DFT results

When H2 adsorbed on a full inhibitor layer of butyl(dimethylamino)dimethylsilane (bound by SiMe2(nBu)(NMe2) + H* → SiC6H15* + C2H7N; 0.7 per nm²) on methylated amorphous SiO2 (a model of SiOCH), with 2.8 Si-CH3 and 1.4 OH per nm² (1.45 nm² cell) is calculated with r2SCAN+rVV10 (remark: one patch of a glass that a learned potential made; the slab may have a lower form), the change in the cell's dipole moment on adsorption (positive if its positive end points outward) is 0.00 e Å, the zero-point correction to the adsorption energy is 0.01 eV and the harmonic entropy of adsorption (250 °C, 1 bar) is -31 J/(mol K).